With r2SCAN+D3(BJ), we obtain for BrCl in Cmcm (+1% biaxial strain in the (100) plane) (remark: doubtful: it relaxed to a cell whose proportions differ from the given one's by over 8%; without LO-TO splitting) a top optical phonon of 278 cm⁻¹.

With optB88-vdW, we obtain for triclinic HgHBr in P1, No. 1 a volume of 25 Å³ per atom.

With PBEsol, we obtain for t-HfO2 (biaxially strained by -3% in the (110) plane) a lowest optical phonon at the zone centre (negative if imaginary) of 108.6 cm⁻¹, a mean lattice thermal conductivity at 300 K of 8.840 W/(m K), a lattice thermal conductivity across the c axis at 300 K of 9.422 W/(m K), a lattice thermal conductivity along the c axis at 300 K of 7.675 W/(m K) and a mean lattice thermal conductivity at 300 K with a single isotope of each element of 8.853 W/(m K). Experimentally, unstrained HfO2 (monoclinic, P21/c) has a thermal conductivity of 1.14 W/(m K). Experimentally, unstrained HfO2 (phase not stated) has a thermal conductivity of 1.14 W/(m K) (298 to 698 K) and a thermal conductivity of 1.7 W/(m K) (298 K, typical insulator ceramic, specific gravity 9.0).

With r2SCAN, we obtain for orthorhombic GaInSc2N4 in Amm2, No. 38 (-3.6% strain applied along the [100] axis) a volume of 14 Å³ per atom.

Calculations on trigonal IrCuK2H6 in P-3m1, No. 164 (biaxially strained by +1% in the (0001) plane) with PBEsol+SOC yield a volume of 14 Å³ per atom.

Calculations on gamma-TiCu in P4/nmm (+3% shear strain between [100] and [001]) with HSE06 yield a density of states within about 0.2 eV of the Fermi level of 0.429 states/eV per atom, a mean Fermi velocity of 4.777 10⁵ m/s, an energy relative to the unstrained cell of 3.130 meV/atom and a shear stress of 2.438 GPa.

Calculations on trigonal Sn2Rb2PSb in P3m1, No. 156 with PBEsol yield an elastic Debye temperature of 187.0 K.

Calculations on BaCdBiBr in R-3m with HSE06 yield a volume of 36 Å³ per atom.